Formula, Symmetry, Method, Result
CeNI, P4/nmm, r²SCAN+rVV10, electron density of states mass 19 m_e; effective density of conduction states at 300 K 2.2e+21 per cm³; distance to the next conduction band 0.00 eV; hole mass 0.96 m_e; hole density of states mass 1.7 m_e; effective density of valence states at 300 K 5.4e+19 per cm³
monoclinic Na3PaTe6U2, "C2/m, No. 12", HSE06, calculated band gap 0.00 eV
FeOSe, P21/c, HSE06, calculated least direct gap 1.23 eV
TaRuRhIr, Pmmm, r²SCAN, resistivity times mean free path along worst axis 9.28 ×10⁻¹⁶ Ω m²